DFT results

At the ωB97M-V//r²SCAN+rVV10 level, the reaction [C4H10O3Si]H* + RuO4 → [C4H10O3Si]ORuO2(OH)* at a full inhibitor layer of butyltrihydroxysilane (bound by Si(nBu)(OH)3 → SiC4H11O3* + H*; 2.8 per nm²) on methylated a-SiO2 slab modeling SiOCH, bearing 2.8 Si-CH3 groups and 1.4 OH groups per nm² (1.45 nm² supercell) (remark: not checked against measurements; an unconfirmed saddle; its electronic state is in doubt; one patch of a glass that a learned potential made; the slab may have a lower form) shows an apparent barrier (transition state vs. separated reactants) of 0.64 eV and an energy barrier with respect to the adsorbed state of 1.15 eV.